Calculated properties

PBE0-D3(BJ)/SMD//B3LYP-D4 with 12 explicit outer waters gives the solution equilibrium [Ru(H2O)6]^3+ + C2H3O3^- <=> [Ru(C2H3O3)(H2O)4]^2+ + 2 H2O with water as the solvent (ligand, in any protonation state: glycolate) (remark: the same calculation in ωB97M-V/SMD missed its lab check; the method's mean absolute error on like measurements is 2.2 log units) a binding constant expressed as log10 K at 25 °C of 6.7.
PBE0-D3(BJ)/SMD//B3LYP-D4 with no outer waters predicts that the aqueous equilibrium [Pb(H2O)6]²⁺ + HPO4²⁻ ⇌ [Pb(HPO4)(H2O)3] + 3 H2O (ligand, in any protonation state: phosphate) (remark: the same calculation in ωB97M-V/SMD missed its lab check; the method's mean absolute error on like measurements is 8.8 log units) has a binding constant expressed as log10 K at 25 °C of 16.5.